Simulation summary

* clean Mo(110) surface, O atom (bonded to 3 Mo of the surface; one of 2 alike) of reacted SO2 (split into 2 × O (on Mo) and S (on Mo)), surface concentration Γ = 0.89 nm⁻²: r2SCAN on r2SCAN+rVV10 geometries (remark: other products may be lower) Bader charge of O (ground state) -1.08 e, Bader charge of O (with the core hole, counting its charge) -0.75 e, adsorbate's gain of Bader electrons with the core hole (which overstates the charge transfer) 0.70
* gas-phase oxidative addition Rh(EtCp) + PH3 → RhH(EtCp)(PH2): CCSD(T)//ωB97X-D3(BJ) (remark: the same calculation in ωB97M-V missed its lab check on transition metals' reaction enthalpies) reaction enthalpy at 298 K -218.2 kJ/mol
* gaseous SbH2(tBu), name: (tert-butyl)dihydridoantimony: G0W0@ωB97X-D3(BJ)//ωB97X-D3(BJ) binding energy of occupied level 1 (counted from the highest, with levels of like energy grouped) 8.9 eV
* Zn2SiO4 in the amorphous state, reaction Zn-O + H2 → Zn-H + H-O of one molecule with one Zn-O bond, attack at the Zn of one ZnO4 unit, on a typical 1.94 Å bond whose leaving O is linked to 1 Si and 2 Zn at 101° and 134° to it: PBE0-D3(BJ) on r2SCAN+rVV10 geometries (remark: barely checked against measurements; a learned potential made the glass; other bonds change too; probably about 0.2 eV too low, to judge by coupled cluster on molecules; the search is unsure in glasses with a metal; reducing the cations instead may be far more favourable) transition-state energy (relative to the free gas and the empty glass) 1.68 eV, activation barrier (from the molecule's lowest state beside the bond) 1.29 eV
* wurtzite AlN, complex formed by a S dopant on a N site and a Ti dopant on an Al site, charge 0, spin 1, about C3v symmetry, nucleus: S with 3 Al at 2.20 Å and 1 Ti at 2.35 Å, part of the defect, 2.35 Å from the atom with the most spin: DFT-HSE06 quadrupole coupling eQVzz/h of ³³S 3.14 MHz, field-gradient asymmetry η 0.00, net spin on the atom (in its Voronoi cell) 0.073 electrons, net s spin on the atom (in its PAW sphere) -0.004 electrons, net p spin on the atom (in its PAW sphere) -0.015 electrons, net d spin on the atom (in its PAW sphere) 0.026 electrons
* In-Ga-O in the amorphous phase (In:Ga at. ratio 2:1), O atom (bonded to 1 In and 2 Ga; 2.49 Å from the defect) at interstitial H (charge -1; as H on metal; nearest metals In at 1.8 Å, Ga at 2.5 Å, Ga at 2.8 Å, Ga at 2.9 Å and Ga at 3.0 Å): LAK on r2SCAN geometries (remark: such values missed their lab check; a learned potential made the glass; usually not the lowest form at this charge; includes a lasting rearrangement of the glass; the sign means little, as η is near 1) quadrupole coupling C_Q of ¹⁷O 4.44 MHz
* amorphous InGaZnO4 generated with a cooling rate of 3 K/ps, Ga atom (with a share of the trapped electrons; neighbours O at 1.83 and 1.90 Å; H at 1.65 Å; nearest metal In at 2.86 Å; 1.37 Å from the defect) at an O vacancy with one H 2.3 Å away (charge -1; as H on metal; the missing O was bonded to 2 In and 1 Ga; the metals nearest to the vacant site are Ga at 1.4 Å, In at 1.8 Å, In at 2.2 Å, Ga at 3.3 Å and Zn at 3.5 Å): DFT-r2SCAN (remark: not checked against measurements; a learned potential made the glass; metals trap two of the electrons, and in HSE06 such forms are almost never as stable as charge +1; without the cell's charged background, about 0.2 eV higher per unit of positive charge; with the core hole its sign may differ) initial-state Ga 1s binding-energy shift (relative to its element's mean in the defect-free film) 0.28 eV, initial-state Ga 1s binding-energy shift (relative to the same atom without the defect) 0.33 eV
* SiBrCl_ad → SiCl_ad + Br_ad on the (010) facet of ScSi terminated by both Sc and Si (axis lengths c < a < b): optB88-vdW//rev-vdW-DF2 (remark: the same calculation in rev-vdW-DF2 missed its lab check; the saddle is mainly another motion than the bond's breaking) activation barrier from the adsorbed reactant 0.00 eV